Computed values

Q: What does r2SCAN+rVV10 give for O/RuAl(110) with 8.0 O atoms nm⁻² adsorbed on the originally clean surface (surface unit cell of 1.00 nm²) (remark: a rebuilt layer, which a real surface needn't reach; from a provisional projection; r2SCAN+rVV10's magnetism here may be an artefact)?
A: The ICOHP_avg,before of retained Al–Ru back bonds for surface Al that ends up bonded to 2 added O is -1.80 eV and the mean ICOHP per intact Al–Ru back bond in the modified surface, surface Al carrying 2 added O is -1.66 eV.

Task: estimate the r2SCAN+rVV10 result for Ru(0001) + 1.3 Cl/nm² (adsorbed on the bare surface) (surface unit cell of 0.76 nm²) (remark: from a provisional projection).
Answer: mean ICOHP of the intact Ru–Ru back bonds before modification, for surface Ru bonded to 1 Cl of the added atoms -1.57 eV and average back-bond ICOHP to Ru after surface modification (unbroken bonds, surface Ru with 1 added Cl) -1.48 eV